r²SCAN run on tetragonal In3Sn [I4/mmm, #139] finished: In–In nearest-neighbor distance = 3.33 angstrom, dNN(In–Sn) = 3.33 angstrom
r²SCAN run on orthorhombic Mo2Si3Ti3 [Amm2, #38] finished: Ti 3d partial density of states at the Fermi level per eV per Ti atom = 0.76, Mo 4d partial density of states at the Fermi level per eV per Mo atom = 0.92, Si 3p partial density of states at the Fermi level per eV per Si atom = 0.094
r²SCAN run on hexagonal BCaPt4 [P6/mmm, #191] finished: E_f = -0.72 eV/atom
r²SCAN run on Sr2Ni3Ge2 [Pmma] finished: imaginary dielectric function ε2 (interband only) at 3 eV = 6.8, imaginary dielectric function ε2 (interband only) at 5 eV = 5.3
r²SCAN run on orthorhombic CuGaNbZn [Pmmm, #47] finished: compression modulus = 150 GPa
r²SCAN+U run on RaMn(PO4)F2 [P21/c] finished: Mn 3d electron count per atom (filled states) = 4.8, centroid of the occupied Mn 3d PDOS (E_VBM = 0) = -3.54 eV, P 3p electron count per atom (filled states) = 1.0, centroid of the occupied P 3p PDOS (E_VBM = 0) = -5.42 eV, O 2p electron count per atom (filled states) = 5.1, centroid of the occupied O 2p PDOS (E_VBM = 0) = -3.18 eV
r²SCAN run on monoclinic Ca2IrO6Sr2 [C2, #5] finished: E_f = -2.57 eV/atom
HSE run on shimazakiite-4O (B2Ca2O5) finished: calculated Eg (direct) = 6.66 eV, calculated electronic band gap Eg with SOC included = 6.55 eV
r²SCAN run on tetragonal AgAu3Cu4 [I4/mmm, #139] finished: elastic modulus c11 = 196 GPa, elastic modulus c12 = 112 GPa, elastic modulus c13 = 143 GPa, elastic modulus c33 = 157 GPa, elastic modulus c44 = 69.1 GPa, elastic modulus c66 = 24.2 GPa
r²SCAN+U run on tetragonal CoHfO6Sr2 [P4/mmm, #123] finished: μ0M = 0.28 T, spin polarization ratio at the Fermi level = 100 %
r²SCAN run on hexagonal Au3Pt [P-6m2, #187] finished: compression modulus = 178 GPa
r²SCAN run on monoclinic CCoSi2WY2 [Cm, #8] finished: main component Vzz of the EFG tensor at C = -3.18 ×10²¹ V/m², C-site field-gradient asymmetry parameter = 0.31